Computed values

With MACE-MPA-0 (machine-learned potential), we obtain for a neutral O interstitial in PdSeS [Pca21] (24-atom cell, from the pure elements) (remark: doubtful: it includes the strain energy of another functional's geometry) an E<sub>f</sub> of 0.4 eV.
With MACE-MPA-0 (machine-learned potential), we obtain for a neutral Ni vacancy in NiAu [R-3m] (32-atom cell, Au-rich) an E<sub>f</sub> of 0.8 eV.
Calculations on neutral interstitial hydrogen in hexagonal zirconium(III) nitride (ZrN) [P6<sub>3</sub>/mmc] (36-atom cell, Zr-rich) with DFT-LDA (remark: doubtful: it includes the strain energy of another functional's geometry) yield an E<sub>f</sub> of 0.1 eV.
With r²SCAN+D3(BJ), we obtain for a neutral S-on-Br antisite in demicheleite-(Br) (BiSBr) [Pnma] (24-atom cell, from the pure elements) an E<sub>f</sub> of 2.2 eV.
Calculations on neutral interstitial copper in trigonal vanadium(IV) selenide (VSe<sub>2</sub>) [P-3m1] (24-atom cell, Se-rich) with PBE+D3(BJ) yield an E<sub>f</sub> of 0.5 eV.
With DFT-LDA, we obtain for a neutral molybdenum-on-rhenium antisite defect in orthorhombic MoReS<sub>4</sub> (molybdenum rhenium sulfide) [Pmma] (24-atom cell, from the pure elements) (remark: doubtful: it includes the strain energy of another functional's geometry) an E<sub>f</sub> of -1.9 eV.
With PET-OMat-S (machine-learned potential), we obtain for neutral interstitial bismuth in trigonal bismuth oxysulphide (Bi<sub>2</sub>O<sub>2</sub>S) [P-3m1] (30-atom cell, from the pure elements) an E<sub>f</sub> of 4.1 eV.
Calculations on a neutral gold vacancy in CsCl-type AuZn (32-atom cell, Zn-rich) with DFT (r2SCAN) yield an E<sub>f</sub> of 0.0 eV.
With DFT (PBE), we obtain for a neutral vanadium-on-niobium antisite defect in tetragonal TaNb<sub>2</sub>VO<sub>10</sub> (tantalum niobium vanadium oxide) [P-4] (28-atom cell, from the pure elements) (remark: doubtful: it includes the strain energy of another functional's geometry) an E<sub>f</sub> of 1.6 eV.
With SevenNet-0 (machine-learned potential), we obtain for neutral interstitial lithium in rhombohedral zinc monoxide (ZnO) [R3m] (under +1% of biaxial strain in the (111) plane, 32-atom cell, O-rich) an E<sub>f</sub> of -0.5 eV.
Calculations on a neutral Te-on-Sb antisite in GeSb2Te4 [R-3m] (28-atom cell, from the pure elements) with DFT (PBEsol) yield an E<sub>f</sub> of 0.0 eV.
Calculations on a neutral gallium-on-phosphorus antisite defect in zincblende gallium monophosphide (32-atom cell, P-rich) with PBEsol+D3(BJ) yield an E<sub>f</sub> of 3.4 eV.
With PET-OMat-S (machine-learned potential), we obtain for a neutral palladium vacancy in rhombohedral FePdSi<sub>4</sub> (iron palladium silicide) [R-3m] (24-atom cell, from the pure elements) an E<sub>f</sub> of 2.7 eV.
Calculations on a neutral antimony-on-selenium antisite defect in a sheet of Sb<sub>2</sub>SeTe<sub>2</sub> (35-atom cell, from the pure elements) with SevenNet-l3i5 (machine-learned potential) yield an E<sub>f</sub> of 0.7 eV.
With r²SCAN+rVV10, we obtain for a neutral nitrogen vacancy (site 7 of 8) in monoclinic Si<sub>5</sub>GeN<sub>8</sub> [Pm] (42-atom cell, from the pure elements) (remark: doubtful: it includes the strain energy of another functional's geometry) an E<sub>f</sub> of 6.2 eV.
With SevenNet-l3i5+D3(BJ) (machine-learned potential), we obtain for neutral interstitial oxygen in B1 caesium bromide (32-atom cell, Br-rich) an E<sub>f</sub> of 1.0 eV.
With DFT (PBEsol), we obtain for a neutral silicon-on-iron antisite defect in naquite (iron monosilicide) (32-atom cell, Si-rich) an E<sub>f</sub> of 0.3 eV.
Calculations on a neutral hafnium vacancy in a sheet of HfZrO<sub>3</sub>Te (24-atom cell, from the pure elements) with MACE-MPA-0+D3(BJ) (machine-learned potential) yield an E<sub>f</sub> of 7.2 eV.
With PET-OMat-S (machine-learned potential), we obtain for a neutral nitrogen vacancy in hexagonal triiron nitride (Fe<sub>3</sub>N) [P6<sub>3</sub>22] (24-atom cell, Fe-rich) an E<sub>f</sub> of 0.5 eV.
Calculations on a neutral molybdenum vacancy (site 2 of 3) in monoclinic MoSSe [Cm] (27-atom cell, from the pure elements) with PET-OMat-S+D3(BJ) (machine-learned potential) yield an E<sub>f</sub> of 6.0 eV.
With DFT-LDA, we obtain for a neutral aluminum vacancy (site 2 of 4) in monoclinic GaAl<sub>4</sub>As<sub>4</sub>Sb [Cm] (30-atom cell, from the pure elements) (remark: doubtful: it includes the strain energy of another functional's geometry) an E<sub>f</sub> of 3.8 eV.
Calculations on a neutral oxygen vacancy (5-fold site) in hexagonal lithium caesium sulphate (CsLiSO<sub>4</sub>) [P6<sub>3</sub>] (28-atom cell, from the pure elements) with SevenNet-0 (machine-learned potential) yield an E<sub>f</sub> of 3.1 eV.
With DFT (PBEsol), we obtain for a neutral As-on-Cd antisite in Cd2AsP3 [C2] (24-atom cell, from the pure elements) an E<sub>f</sub> of 1.8 eV.
With DFT-LDA, we obtain for a neutral Sn-on-Ge antisite (site 1 of 5) in SnSi4Ge5 [Imm2] (30-atom cell, from the pure elements) (remark: doubtful: it includes the strain energy of another functional's geometry) an E<sub>f</sub> of 0.3 eV.